First-principles data

PBEsol predicts that SnGeSi4O12 (C2) has an excess enthalpy over a mechanical mixture of C2 GeSi2O6 and C2 SnSi2O6 of 3.769 meV/atom.